Simulation summary

According to DFT-PBE, In4ISe2S (Cm) has a mean I-site bond distance (CN = 2) of 3.023 angstrom.